Calculated properties

SnRuMnTi [F-43m, #216] / r²SCAN (remark: doubtful) / theoretical bandgap energy: 0.00 eV
MoNb2Se6 [C2/m, #12] / HSE06+D3(BJ) (remark: doubtful: it includes the strain energy of another functional's geometry) / enthalpy of formation: -0.80 eV/atom
LiGaMn2O6 [R3], N substituting for O (site 1 of 2), 16.7% N / N12 / total spin magnetic moment of the cell: 5 μ_B / maximum local spin moment: 2.594 μ_B
CdI2-type HfS2 / PET-OMAD-S+D3(BJ) (machine-learned potential) / average volume per atom: 20.3 A^3/atom
Hf2Zr2TaS10 [P-3m1], neutral S vacancy (site 1 of 5), 45-atom cell / r²SCAN+D3(BJ) / mean radial shift ⟨Δr⟩ of the defect's first neighbours (negative if inward): 0.281 Å / maximum displacement of a host atom from its unrelaxed position: 0.302 Å
Ga2SeS [Pm] / r²SCAN+D3(BJ) / avg. interlayer spacing: 7.921 Å
InMg7 [C2/m, #12], neutral v_Mg (next to 2 In and 10 Mg), 32-atom supercell / HISS / electronic density of states near the Fermi level (within about 0.4 eV): 0.350 states/eV per atom
GaInSe2 [P-6m2, #187], neutral In_Se (site 1 of 4), 48-atom simulation cell, with respect to the elemental phases / r²SCAN+D3(BJ) / formation energy: 3.02 eV
(100)-oriented TaYO4 surface [Pmn21, #31], film thickness 10.6 Å / r²SCAN (remark: doubtful: the cells may differ in a second way, such as a distortion that only some of them made, so their differences needn't come from the stated change) / γ_surf: 0.82 J m-2
Al2Pt3Ca [P6/mmm, #191], neutral v_Al, 36-atom supercell / r²SCAN+SOC / electronic density of states near the Fermi level (within about 0.4 eV): 0.327 states/eV per atom
Al4La3Ge2 [C2/m, #12] / OFR2 / electronic density of states near the Fermi level (within about 0.4 eV): 0.382 states/eV per atom
In8P4As3Sb [Cm, #8], Cd_In (site 7 of 8), sublattice concentration 1/16 / r²SCAN / energy of substitution: 0.69 eV
Zn6S2SeTe3 [Cm], neutral S interstitial, 36-atom cell / HSE06 / theoretical width of the largest electronic gap close to E_F: 1.876 eV / theoretical energy gap between occupied and unoccupied states: 1.876 eV
(100)-oriented Al2ZrSi surface [I4/mmm, #139], film thickness 7.7 Å / HSE06 / electronic density of states near the Fermi level (within about 0.2 eV): 0.276 states/eV per atom
GaCdAgTe3 [Cm, #8], Pb_Ag, sublattice concentration 1/6 / HSE06 / theoretical width of the largest electronic gap close to E_F: 0.785 eV / theoretical energy gap between occupied and unoccupied states: 0.000 eV
RuSc6Se2 [P-62m, #189] / r²SCAN / lattice constant a: 7.453 Å / c lattice constant: 3.761 Å / density: 4.853 g/cm^3 / mean nearest-neighbour distance: 2.791 Å / average nearest-neighbor distance around Se (CN = 9): 2.923 Å